Computed values

β-Si3N4 (0001) surface with NH2 and NH densities of 6.0 and 6.0 nm⁻², respectively, reaction N-H* + VOCl3 → N-VOCl2* + HCl (first ligand exchange), lateral cell area of 1.50 nm²
functional: RPBE//r²SCAN+rVV10
remark: not checked against measurements
adsorption energy of the reactant before it reacts (negative values mean binding): 0.13 eV
overall reaction energy, from separated reactants to separated products: 0.13 eV
reaction energy from separated reactants to adsorbed products, before desorption: 0.41 eV
energy cost of desorbing the gaseous product from the surface: -0.28 eV

Si(110) with one H atom bonded to every first-layer Si atom, reaction Si-H* + SiH3(NiPr2) → Si-SiH3* + HNiPr2 (ligand exchange on a hydrogen-ended surface), lateral cell area of 1.25 nm²
functional: ωB97M-V//r²SCAN+rVV10 with a CCSD(T) cluster correction
remark: not checked against measurements
adsorption energy of the reactant before it reacts (negative values mean binding): -0.53 eV
overall reaction energy, from separated reactants to separated products: 0.09 eV
reaction energy from separated reactants to adsorbed products, before desorption: -0.29 eV
energy cost of desorbing the gaseous product from the surface: 0.38 eV

amorphous SiO2 with 1.4 free OH per nm², ligand transfer O* + Hacnac → O-H* + acnac* (acnac = 4-iminopent-2-en-2-olate), which hands acnac to a top Si atom (originally bonded to 4 O), 1.45 nm² cell
functional: HSE06-D3(BJ)//r²SCAN+rVV10
remark: not checked against measurements; another Si also takes a fifth neighbour, which the equation doesn't show; one patch of a glass that a learned potential made; the site is in a strained three-membered ring; the surface is metastable, as it has a lower form
ΔE_ads before reaction (negative if bound): -2.27 eV
product energy with respect to the separated reactants: -1.20 eV

F-Ge(110) surface with each top Ge atom singly terminated, etch step (*Ge)(*GeF)GeF2 + HF(g) → (*Ge)GeF3 + *GeHF (HF breaking the Ge-Ge chain bond; once the site has reacted with 1 F2), 1.36 nm² slab model
functional: HSE06-D3(BJ)//r²SCAN+rVV10 with a ωB97M-V cluster correction
remark: not checked against measurements
ΔE_ads prior to reaction (< 0 when bound): -0.40 eV
energy of reaction (infinitely separated reactants to product): -0.48 eV

surface-fluorinated α-Al2O3(0001), 15.3 F nm⁻², ligand transfer F* + SiBr4 → Br* + SiFBr3, which hands Br to a top Al atom (originally bonded to 3 O and 3 F), A = 1.37 nm² per surface cell
functional: HSE06-D3(BJ)//r²SCAN+rVV10
remark: not checked against measurements
ΔE_ads before reaction (negative if bound): -0.55 eV
reaction energy with the surface in its lowest-energy configuration found, separated reactants to separated products: 0.76 eV

clean AlN(10-10), reaction H2 → H* + H* (dissociative adsorption), lateral cell area of 0.93 nm²
functional: HSE06-D3(BJ)//r²SCAN+rVV10
remark: not checked against measurements
adsorption energy of the reactant before it reacts (negative values mean binding): -0.32 eV
E_rxn (product vs. separated reactants): -1.46 eV
E(product, best site found) − E(separated reactants): -1.81 eV

hydroxylated monoclinic ZrO2(-111), with 4.5 bridging OH per nm², reaction O-H* + Zr(MeCp)2Me(OMe) → O-Zr(MeCp)2(OMe)* + CH4 (first ligand exchange), 1.33 nm² cell
functional: RPBE//r²SCAN+rVV10
remark: not checked against measurements; includes a rearrangement of the surface
ΔE_ads of the pre-reaction complex (negative when bound): 1.02 eV

dimer-reconstructed (100) face of Si0.5Ge0.5 with OH bound to each dimer's silicon atom and H to its germanium partner, alternating sides along the row, etch step (*Ge)2(*GeH)Si(OH) + HF(g) → (*Ge)(*GeH)SiF(OH) + *GeH (HF breaking the Si-Ge back bond), site: Si, initial bonds: O 1.66 Å, Ge 2.38 Å, Ge 2.39 Å, Ge 2.46 Å, bond broken: 2.38 Å, cell area: 1.22 nm²
functional: rev-vdW-DF2//r²SCAN+rVV10
remark: not checked against measurements; one random arrangement of the alloy
ΔE_ads prior to reaction (< 0 when bound): -0.66 eV
energy of reaction (infinitely separated reactants to product): -0.57 eV
E(product) − E(separated reactants) at the best site found: -0.77 eV

otherwise H-passivated Ge(001)-2×1 surface, reaction SiH3CH3(g) → SiH3* + CH3* (dissociative adsorption; SiH3 goes to the Sn atom and CH3 to the Ge atom) at neighbouring atoms of two dimers in one row (bare Ge and bare Sn), lateral cell area of 2.56 nm²
functional: HSE06-D3(BJ)//r²SCAN+rVV10
remark: not checked against measurements
adsorption energy of the reactant before it reacts (negative values mean binding): -0.65 eV
E_rxn (product vs. separated reactants): -1.64 eV

fluorinated In2O3(111) surface of the bixbyite phase at a F coverage of 10.1 nm⁻², etch step HF(g) → F (on 1 In) + H (on 1 O) (HF splitting its H-F bond, starting over In and O), A = 1.78 nm² per surface cell
functional: RPBE//r²SCAN+rVV10
remark: not checked against measurements; the surface has many forms, and lower ones may exist
ΔE_ads before reaction (negative if bound): -0.59 eV
product energy with respect to the separated reactants: 0.05 eV

clean (10-10) surface of InN, reaction CBr4(g) → CBr3* + Br* (dissociative adsorption; CBr3 goes to the In atom and Br to the N atom) at two bonded surface atoms (bare In and bare N), lateral cell area of 1.61 nm²
functional: HSE06-D3(BJ)//r²SCAN+rVV10
remark: not checked against measurements
adsorption energy of the reactant before it reacts (negative values mean binding): -1.35 eV
E_rxn (product vs. separated reactants): -2.24 eV